With r²SCAN+rVV10, we obtain for CuMgInTe$_{3}$ [Cm] a crystallographic density D$_{x}$ of 5.22 g/cm3, a ΔE vs. competing phases of 26 meV per atom and a crystal binding energy relative to isolated atoms of 3.21 eV/atom.
Calculations on Hf4NbC5 [R-3m] with r2SCAN yield a crystallographic density D$_{x}$ of 11.78 g/cm3, a ΔE vs. competing phases of 7 meV per atom, a crystal binding energy relative to isolated atoms of 8.00 eV/atom and a density of states at the Fermi energy of 0.21 per eV per atom.
Calculations on LiZrGe [P4/nmm] with r2SCAN yield a crystallographic density D$_{x}$ of 5.38 g/cm3, a ΔE vs. competing phases of 7 meV per atom, a crystal binding energy relative to isolated atoms of 4.38 eV/atom and a density of states at the Fermi energy of 0.48 per eV per atom.
Experimentally, PbO2 (P42/mnm) has a density of 9.64 g/cm³ (298 K) and a cohesive energy of 970.7 kJ/mol (standard enthalpy of atomisation at 298 K). Calculations on β-PbO$_{2}$ with r2SCAN yield a crystallographic density D$_{x}$ of 9.39 g/cm3, a ΔE vs. competing phases of -45 meV per atom, a crystal binding energy relative to isolated atoms of 3.80 eV/atom and a density of states at the Fermi energy of 0.04 per eV per atom.
With r2SCAN, we obtain for YPtCu [Pnma] a crystallographic density D$_{x}$ of 10.33 g/cm3, a ΔE vs. competing phases of 27 meV per atom, a crystal binding energy relative to isolated atoms of 5.44 eV/atom and a density of states at the Fermi energy of 0.47 per eV per atom.
Calculations on AuSc$_{3}$O$_{6}$ [Pbca] with r2SCAN yield a crystallographic density D$_{x}$ of 5.73 g/cm3, a ΔE vs. competing phases of 100 meV per atom and a crystal binding energy relative to isolated atoms of 6.09 eV/atom.
Experiment gives MnS (F-43m) a density of 3.265 g/cm³ (cubic, F-43m, theoretical (X-ray) density). Experiment gives MnS (phase not stated) a cohesive energy of 185 kcal/mol (four-coordinate structure). Calculations on beta-MnS with r2SCAN yield a crystallographic density D$_{x}$ of 3.40 g/cm3, a ΔE vs. competing phases of -99 meV per atom and a crystal binding energy relative to isolated atoms of 4.21 eV/atom.
With r²SCAN+rVV10, we obtain for HgIn$_{2}$Te [R$\bar{3}$m] a crystallographic density D$_{x}$ of 8.18 g/cm3, a ΔE vs. competing phases of 16 meV per atom, a crystal binding energy relative to isolated atoms of 2.35 eV/atom and a density of states at the Fermi energy of 0.31 per eV per atom.
In the lab, K2Al2O(OH)6 (phase not stated) shows a density of 2.13 g/cm³ (298 K). With r2SCAN, we obtain for K2Al2O(OH)6 [Aea2] a crystallographic density D$_{x}$ of 2.19 g/cm3, a ΔE vs. competing phases of -7 meV per atom and a crystal binding energy relative to isolated atoms of 4.43 eV/atom.
Calculations on Hf$_{2}$MnSi$_{2}$ [C2/m] with r2SCAN yield a crystallographic density D$_{x}$ of 9.64 g/cm3, a ΔE vs. competing phases of 42 meV per atom, a crystal binding energy relative to isolated atoms of 5.79 eV/atom and a density of states at the Fermi energy of 0.53 per eV per atom.
Calculations on Hf$_{3}$RuRh$_{4}$ [Pbam] with r2SCAN yield a crystallographic density D$_{x}$ of 13.52 g/cm3, a ΔE vs. competing phases of 24 meV per atom, a crystal binding energy relative to isolated atoms of 6.75 eV/atom and a density of states at the Fermi energy of 0.51 per eV per atom.
Calculations on MAB phase Mn$_{2}$AlB$_{2}$ with r2SCAN yield a crystallographic density D$_{x}$ of 5.49 g/cm3, a ΔE vs. competing phases of -12 meV per atom, a crystal binding energy relative to isolated atoms of 4.88 eV/atom and a density of states at the Fermi energy of 0.36 per eV per atom.
Calculations on AlTiN$_{2}$ [P4/mmm] with r2SCAN yield a crystallographic density D$_{x}$ of 4.74 g/cm3, a ΔE vs. competing phases of 267 meV per atom, a crystal binding energy relative to isolated atoms of 5.98 eV/atom and a density of states at the Fermi energy of 0.25 per eV per atom.
Calculations on SmAu3Al7 [R-3c] with r2SCAN yield a crystallographic density D$_{x}$ of 7.78 g/cm3, a ΔE vs. competing phases of 5 meV per atom and a density of states at the Fermi energy of 0.18 per eV per atom.
Calculations on VWC [P3m1] with r2SCAN yield a crystallographic density D$_{x}$ of 11.77 g/cm3, a ΔE vs. competing phases of 91 meV per atom, a crystal binding energy relative to isolated atoms of 7.08 eV/atom and a density of states at the Fermi energy of 0.45 per eV per atom.
Calculations on Sr3Al2O6 [Pa-3] with r²SCAN+rVV10 yield a crystallographic density D$_{x}$ of 4.18 g/cm3, a ΔE vs. competing phases of -10 meV per atom and a crystal binding energy relative to isolated atoms of 6.04 eV/atom.
Experiment gives Mg3V2O8 (Cmce) a density of 3.473 g/cm³ (orthorhombic, calculated crystallographic density). Calculations on Mg3V2O8 [Cmce] with r2SCAN yield a crystallographic density D$_{x}$ of 3.53 g/cm3, a ΔE vs. competing phases of -27 meV per atom and a crystal binding energy relative to isolated atoms of 5.69 eV/atom.
Calculations on Mn$_{5}$Fe$_{5}$Si$_{6}$ [Amm2] with r2SCAN yield a crystallographic density D$_{x}$ of 6.24 g/cm3, a ΔE vs. competing phases of 10 meV per atom, a crystal binding energy relative to isolated atoms of 4.56 eV/atom and a density of states at the Fermi energy of 0.55 per eV per atom.
With r2SCAN, we obtain for SrIr$_{2}$GaSi [I4mm] a crystallographic density D$_{x}$ of 10.23 g/cm3, a ΔE vs. competing phases of 5 meV per atom, a crystal binding energy relative to isolated atoms of 5.54 eV/atom and a density of states at the Fermi energy of 0.38 per eV per atom.
Experimentally, LaMg2H7 (P41212) has a density of 3.349 g/cm³. With r2SCAN, we obtain for LaMg$_{2}$H$_{7}$ [P4$_{1}$2$_{1}$2] a crystallographic density D$_{x}$ of 3.38 g/cm3, a ΔE vs. competing phases of 0 meV per atom and a crystal binding energy relative to isolated atoms of 2.80 eV/atom.
Calculations on β-NaFeO2-type MgSnN$_{2}$ with r2SCAN yield a crystallographic density D$_{x}$ of 5.10 g/cm3, a ΔE vs. competing phases of -111 meV per atom and a crystal binding energy relative to isolated atoms of 4.14 eV/atom.
In the lab, Rb2SnTe5 (tetragonal) shows a density of 5.31 g/cm³ (X-ray density). With r²SCAN+rVV10, we obtain for Rb$_{2}$SnTe$_{5}$ [I4/mcm] a crystallographic density D$_{x}$ of 5.28 g/cm3, a ΔE vs. competing phases of -25 meV per atom and a crystal binding energy relative to isolated atoms of 2.87 eV/atom.
Calculations on MnCo$_{2}$Ga$_{3}$ [P4/mmm] with r2SCAN yield a crystallographic density D$_{x}$ of 8.52 g/cm3, a ΔE vs. competing phases of 51 meV per atom, a crystal binding energy relative to isolated atoms of 3.71 eV/atom and a density of states at the Fermi energy of 0.44 per eV per atom.
With r2SCAN, we obtain for Ti2MoCd [P4/mmm] a crystallographic density D$_{x}$ of 7.33 g/cm3, a ΔE vs. competing phases of -24 meV per atom, a crystal binding energy relative to isolated atoms of 4.15 eV/atom and a density of states at the Fermi energy of 0.82 per eV per atom.